Task: estimate the HSE06@PBE result for S substituting for Se (site 2 of 3) in Ga4TeSe3 in P3m1 (1 in 12) (remark: doubtful).
Answer: computed widest gap near the Fermi level 1.271 eV

Task: estimate the PBE result for Sr at the Y position (site 2 of 2) in trigonal ScLuY$_{2}$O$_{6}$ in P3m1 (substitution level 1/8).
Answer: computed widest gap near the Fermi level 3.749 eV and computed gap between filled and empty levels 0.000 eV